At the transition-state theory on ωB97M-V//r2SCAN+rVV10 level, (cyclopentadienyl)tris(dimethylamido)hafnium adsorbed on a full inhibitor layer of butyltrihydroxysilane (bound by Si(nBu)(OH)3 + NH2* → SiC4H11O3* + NH3; 3.4 per nm²), less one molecule per cell, on amorphous Si3N4 with 4.3 NH2 and 4.3 NH per nm² (1.16 nm² cell, gas at 10 Pa) (remark: not checked against measurements; one patch of a glass that a learned potential made; the reference layer relaxed to a lower form; the slab has a lower form; with estimated vibrations) shows a common logarithm of the fraction of sites occupied by the intact molecule at equilibrium at 250 °C, disregarding reactions of -4.3.
According to transition-state theory on ωB97M-V//r2SCAN+rVV10, tetrakis(dimethylamido)hafnium adsorbed on a full inhibitor layer of butyltrihydroxysilane (bound by Si(nBu)(OH)3 + H* → SiC4H11O2* + H2O; 2.8 per nm²) on amorphous SiO2 with 4.1 OH per nm² (1.45 nm² cell, gas at 10 Pa) (remark: not checked against measurements; one patch of a glass that a learned potential made; the slab has a lower form; with estimated vibrations) has a common logarithm of the fraction of sites occupied by the intact molecule at equilibrium at 250 °C, disregarding reactions of -4.1.